Task: estimate the DFT-HSE06 result for a dangling bond on a Ga atom bonded to three N, with O added, near the interface of SiO2 on the polar orientations of GaN (d = 0.7 Å into GaN, interface 1: Ga-polar GaN(0001)/SiO2) (remark: one site in one model; the site was built around H, so may be tight; a lower structure may be missing; the passivant also bonds to other atoms; not checked against measurements).
Answer: passivation reaction energy (negative if exothermic) exchanging atoms with O2 molecules (Fermi level at mid-gap of GaN) -0.46 eV and passivation reaction energy (negative if exothermic) from H2O, releasing H2 (Fermi level at mid-gap of GaN) 2.16 eV

Q: What does HISS give for a regular Si–Si bond with a single additional O atom, near the SiO2/Si-strained Si0.5Ge0.5(001) interface (at a depth of 1.6 Å in the Si0.5Ge0.5 from interface 1) (remark: one site in one model; not checked against measurements)?
A: The passivation reaction energy (negative if exothermic) exchanging atoms with O2 molecules (Fermi level at mid-gap of Si0.5Ge0.5) is -4.69 eV and the passivation reaction energy (negative if exothermic) from H2O, releasing H2 (Fermi level at mid-gap of Si0.5Ge0.5) is -1.93 eV.

Q: What does HISS give for (V_N + O) near the interface of polar-oriented Al0.25Ga0.75N with overlying Si3N4 (in Al0.25Ga0.75N, 3.9 Å from the metal-polar Al0.25Ga0.75N(0001)/Si3N4 interface (no. 1)) (remark: one site in one model; not checked against measurements)?
A: The passivation reaction energy (negative if exothermic) exchanging atoms with O2 molecules (Fermi level at mid-gap of Al0.25Ga0.75N) is -5.53 eV and the passivation reaction energy (negative if exothermic) from H2O, releasing H2 (Fermi level at mid-gap of Al0.25Ga0.75N) is -2.78 eV.